Computed values

Task: estimate the LAK on r2SCAN geometries result for an O atom (bonded to 3 In and 1 Zn; 3.48 Å from the defect) at interstitial H (charge +1; as a hydroxyl; nearest metals Zn at 2.6 Å, In at 2.6 Å, Ga at 2.6 Å, In at 2.7 Å and Zn at 2.8 Å) in amorphous form of InGaZnO4 (remark: such values missed their lab check; a learned potential made the glass; includes a lasting rearrangement of the glass).
Answer: ¹⁷O NMR quadrupolar coupling parameter C_Q 4.23 MHz